We ran DFT-r2SCAN on Ba<sub>3</sub>Au<sub>4</sub>In<sub>4</sub> [Immm] and found that its ratio of absorption cross-section to particle volume for a small sphere suspended in water at wavelengths of 400 to 700 nm is 18 μm²/μm³ and its ratio of absorption cross-section to particle volume for a small sphere suspended in water at wavelengths of 700 to 1350 nm is 6.1 μm²/μm³.
When Mg2Hg [Pnma] is calculated with DFT-r2SCAN, the reflectance at 450 nm is 80 %, the reflectance at 550 nm is 77 %, the reflectance at 633 nm is 77 % and the reflectance at 650 nm is 76 %.
We ran DFT-r2SCAN on Ir4Zn2InSn [P4/mmm] and found that its electronic density of states N(E<sub>F</sub>) with SO coupling is 0.16 per eV per atom.
When Ca<sub>2</sub>(C<sub>2</sub>O<sub>4</sub>)Cl<sub>2</sub>·2H<sub>2</sub>O [C2/m] is calculated with GW (G₀W₀@r2SCAN), the computed E<sub>g</sub> (direct) is 7.38 eV, the renormalisation factor Z at the valence-band maximum is 0.81 and the quasi-particle pole strength at the conduction band bottom is 0.82.
We ran DFT-r2SCAN on BaIr<sub>4</sub>Si<sub>4</sub> [I4/m] and found that its electronic density of states N(E<sub>F</sub>) with SO coupling is 0.38 per eV per atom.
When La<sub>2</sub>ScAg<sub>2</sub> [P4/mbm] is calculated with DFT-r2SCAN, the unscreened intraband plasma energy is 2.47 eV, the minimum principal-axis bare plasma energy ħω_p,min is 2.38 eV, the lowest plasmon energy ħω_pl is 11.21 eV, the plasmonic FOM (−Re ε/Im ε) at 633 nm is 0.48, the α<sub>s</sub> (opaque sample) is 38 % and the VLT (10 nm film) is 40 %.
When Ba2Pt6BSb [R-3m] is calculated with DFT-r2SCAN, the unscreened plasma frequency is 2.07 eV, the √⟨v_F²⟩ is 2.78 ×10⁵ m/s, the electrical resistivity times electron MFP is 37.3 ×10⁻¹⁶ Ω m², the lowest plasma frequency ω<sub>p</sub> is 1.84 eV, the maximum Drude plasma frequency is 2.18 eV and the resistivity × MFP along the best axis is 34.3 ×10⁻¹⁶ Ω m².
We ran r2SCAN+rVV10 on FeTaTe<sub>4</sub> [C2/m] and found that its computed band gap is 0.00 eV.
We ran r2SCAN+rVV10 on Fr5CuBi2 [R-3m] and found that its V<sub>zz</sub> at the Cu nucleus is -6.77 ×10²¹ V/m², its η of the EFG at Cu is 0.00, its magnitude of C<sub>Q</sub>(Cu) is 36.0 MHz, its highest nuclear quadrupole resonance frequency of copper is 18.0 MHz, its V<sub>zz</sub> at the Bi nucleus is 2.14 ×10²¹ V/m² and its η of the EFG at Bi is 0.00.
We ran DFT-r2SCAN on LiLaCe<sub>2</sub>N<sub>4</sub> [Cmcm] and found that its dE_g/dP is -35.7 meV/GPa, its computed bandgap volume deformation potential α<sub>V</sub> is 4.75 eV, its computed derivative of the smallest direct gap with respect to ln V is 5.09 eV and its inverse volume compressibility is 133 GPa.
We ran DFT-r2SCAN on Sc<sub>5</sub>Al<sub>2</sub>As [I4/mcm] (remark: metallic, and in good metals electrons carry most of the heat) and found that its Pugh ratio (K/G) is 1.55, its longitudinal wave speed c<sub>L</sub> is 6.20 km/s, its speed of sound (transverse waves) is 3.65 km/s, its average sound speed v<sub>avg</sub> is 4.05 km/s, its θ<sub>Debye</sub> is 440 K and its minimum lattice thermal conductivity κ<sub>min</sub> is 1.0 W/(m·K).
When MgZr<sub>2</sub>Mn [P4/mmm] is calculated with DFT-r2SCAN (remark: metallic, and in good metals electrons carry most of the heat), the Pugh ratio (K/G) is 1.69, the longitudinal wave speed c<sub>L</sub> is 4.92 km/s, the speed of sound (transverse waves) is 2.83 km/s, the average sound speed v<sub>avg</sub> is 3.14 km/s, the θ<sub>Debye</sub> is 339 K and the minimum lattice thermal conductivity κ<sub>min</sub> is 0.77 W/(m·K).
We ran DFT-r2SCAN on CaPd<sub>2</sub>Al<sub>2</sub> [P4/nmm] and found that its computed band gap is 0.00 eV.
When MnCo5Ga4 [P4/mmm] is calculated with DFT-r2SCAN, the ε<sub>1</sub> at 633 nm is 3.3 and the dielectric loss factor ε″ at 633 nm wavelength is 16.
We ran DFT-r2SCAN on TaNb<sub>14</sub>Sb [P4/mmm] and found that its ε<sub>1</sub> at 633 nm is -6.1 and its dielectric loss factor ε″ at 633 nm wavelength is 20.
We ran DFT-r2SCAN on HfTi<sub>3</sub>Rh<sub>2</sub> [P4mm] and found that its formation energy from the elements is -0.64 eV atom⁻¹.